Computed values

InGaZnO4 in the amorphous phase, O atom (bonded to 3 In and 1 Ga at 1.89 to 2.52 Å), undefected host, quenched structure no. 1 by r²SCAN (remark: such values missed their lab check; a learned potential made the glass) => ¹⁷O quadrupole coupling C_Q (eQV_zz/h) 3.44 MHz, asymmetry parameter of the nuclear quadrupole interaction 0.39